We ran LAK ΔSCF on r2SCAN geometries on a Zn atom (neighbours O at 1.93, 1.98, 2.07 and 2.14 Å; nearest metal Ga at 3.06 Å; 2.06 Å from the defect) at an O vacancy (charge +2; the missing O was bonded to 1 Ga and 3 Zn; nearest metals Zn at 2.1 Å, Zn at 2.1 Å, Ga at 2.1 Å, Zn at 2.3 Å and Ga at 3.1 Å) in am-InGaZnO4 (remark: not checked against measurements; a learned potential made the glass; without the cell's charged background, about 0.2 eV higher per unit of positive charge) and found that its core-electron binding energy shift ΔCEBE of Zn 2p from the Zn mean in the defect-free film is 0.93 eV.
When the reaction [C2H6N]* + Ru(C6H6)(chd) → [C2H6N]Ru(C6H6)* + chd (Ru(C6H6)(chd) = (benzene)(1,3-cyclohexadiene)ruthenium) at a full inhibitor layer of bis(dimethylamino)dimethylsilane (bound by SiMe2(NMe2)2 → SiC4H12N* + C2H6N*; 1.1 per nm²), less one molecule per cell, on clean TiN(100) (1.78 nm² slab cell, gas phase at 10 Pa) is calculated with transition-state theory on optB88-vdW//r2SCAN+rVV10 (remark: not checked against measurements; from a constrained structure, not a true saddle; its electronic state is in doubt; the final products' energy is unknown; with estimated vibrations), the log10 of the site-normalized net reaction rate in s⁻¹ at 150 °C, with competing channels neglected is -34.0, the log10 of the site-normalized net reaction rate in s⁻¹ at 250 °C, with competing channels neglected is -27.7 and the log10 of the site-normalized net reaction rate in s⁻¹ at 350 °C, with competing channels neglected is -23.4.